First-principles data

1. RbLi2PSe2S2 (#42): vdW-DF-C09 ΔE_mix vs. I-42m Li2RbPS4 and I-42m Li2RbPSe4 1.143 meV atom⁻¹